ScZrCuZn in P4mm, no. 99; GGA-PBEsol; N(E) within ~0.2 eV of EF: 1.092 states/eV per atom; Fermi velocity averaged over the Fermi surface: 2.075 10⁵ m/s; spin polarisation near the Fermi level: 0.79 %; arithmetic mean of the Voigt and Reuss shear moduli: 27.67 GPa; Young's modulus E in the Hill approximation: 76.26 GPa; single-crystal elastic constant C11: 120.5 GPa
Nb2W3Mo4 in P-3m1, no. 164, +1% equibiaxial strain in (0001); optB88-vdW; N(E) within ~0.2 eV of EF: 0.542 states/eV per atom
Hf2Co3Al in Cmmm, no. 65; GGA-PBEsol; N(E) within ~0.2 eV of EF: 0.668 states/eV per atom; spin polarisation near the Fermi level: 8.62 %; arithmetic mean of the Voigt and Reuss shear moduli: 74.76 GPa; Young's modulus E in the Hill approximation: 195.7 GPa; maximum local spin moment: 0.683 Bohr magnetons; isotropic Poisson ratio (VRH): 0.309
NbIr3 in Pm-3m, +0.75% biaxial strain in the (001) plane; LDA (VWN); N(E) within ~0.2 eV of EF: 0.414 states/eV per atom; Fermi velocity averaged over the Fermi surface: 5.970 10⁵ m/s
HfMo2Se5Te in Cm; DFT-LDA; N(E) within ~0.2 eV of EF: 0.302 states/eV per atom
delafossite PdCoO2 in R-3m, no. 166, uniaxial strain ∥ [1-100]: +1.5%; HSE06 hybrid DFT; N(E) within ~0.2 eV of EF: 0.077 states/eV per atom; strain-induced change in total energy: 2.224 meV atom⁻¹; uniaxial stress σ (positive in tension): 4.713 GPa
Hf3Te2 in I4/mmm, +0.75% biaxial strain in the (001) plane; optB88-vdW; N(E) within ~0.2 eV of EF: 0.574 states/eV per atom; strain-induced change in total energy: 1.817 meV atom⁻¹; avg. in-plane stress (+ = tension): 1.509 GPa
Ca2PdAu in Fm-3m, no. 225; r2SCAN meta-GGA; N(E) within ~0.2 eV of EF: 0.462 states/eV per atom; Fermi velocity averaged over the Fermi surface: 7.037 10⁵ m/s; isotropically averaged Drude plasma energy: 5.692 eV; ρ0λ averaged over transport directions: 12.36 10⁻¹⁶ Ω m²